| formula | symmetry | system | functional | remark | result |
|---|---|---|---|---|---|
| CuCo2Sn2 | Pmma | - | PET-OMat-S (machine-learned potential) | - | K_0 129 GPa |
| ZrPd2Al5(100) | I4/mmm | slab thickness = 4.1 Å | r2SCAN+D3(BJ)-ATM | - | near-Fermi-level density of states (DOS, window half-width ≈ 0.2 eV) 0.620 states/eV per atom |
| InAlS3 | C2/m | neutral Al interstitial, 30-atom cell, from the pure elements | r2SCAN+D3(BJ) | - | E_form -1.15 eV |
| α-CuP2O4H4 | - | H_i⁰ defect, periodic cell with 44 atoms | r2SCAN+D4 | - | net spin magnetization integrated over the cell 3 Bohr magnetons; highest spin magnetic moment among all atomic sites 0.704 Bohr magnetons |
| ordered Ni5AlSe0.5S1.5 | Amm2 | - | rev-vdW-DF2 | - | cell volume per atom 13.8 Å³/atom |
| Co2Pd3Ni(11-20) | P3m1 | slab thickness = 5.3 Å | r2SCAN meta-GGA | - | calculated electronic band gap 0.00 eV |
| Mn2CrGeS6 | R3 | Cu_i⁰ defect, 30-atom simulation cell, with respect to the elemental phases | r2SCAN+rVV10 | doubtful: it includes the strain energy of another functional's geometry | E_form 0.09 eV |
| ordered CdSn0.5Si0.5P2(100) | I-4 | slab thickness = 8.6 Å | MS1 | - | CBM depth below vacuum 4.01 eV |
| HfSeHBr | R3m | atomically thin sheet, 2-layer | rev-vdW-DF2 | - | calculated minimum direct band gap 1.123 eV |
| ordered BaMg0.5Zn0.5Ge | C2/m | - | r2SCAN meta-GGA | - | density 4.813 g/cm³; mean nearest-neighbor separation 2.907 Å; a-axis length 20.92 Å; lattice parameter b 4.574 Å; c-axis length 7.945 Å; interaxial angle β in the conventional cell 112.3 deg |
| Sc8SiAs3Te4 | R-3m | S_Te defect (site 1 of 2), site fraction 1/8 | r2SCAN meta-GGA | - | near-Fermi-level density of states (DOS, window half-width ≈ 0.4 eV) 0.389 states/eV per atom |
| Mg3H4Si2O9 | P31m | atomically thin sheet, 2-layer | HSE12 | - | calculated electronic band gap 1.26 eV |
| Zr5Ir3 | P63/mcm | Ti_Zr defect (8-fold site), site fraction 1/20 | r2SCAN+SOC | - | near-Fermi-level density of states (DOS, window half-width ≈ 0.4 eV) 0.828 states/eV per atom |
| Ru8PtRh3 | P1 | near configuration | TM | - | near-Fermi-level density of states (DOS, window half-width ≈ 0.4 eV) 1.008 states/eV per atom |
| Fe3Co3Ni | P1 | Ga_Co defect (next to 4 Co, 6 Fe and 4 Ni), site fraction 1/12 | AM05 | - | near-Fermi-level density of states (DOS, window half-width ≈ 0.4 eV) 1.012 states/eV per atom; spin polarisation in the vicinity of the Fermi level -54.32 %; net spin magnetization integrated over the cell 51.12 Bohr magnetons; highest spin magnetic moment among all atomic sites 2.565 Bohr magnetons |
| Pd4Cu3Ga2 | P-3m1 | (10-10) surface, 14.5 Å film | DFT (PBEsol) | - | surface energy σ 1.75 J/m^2 |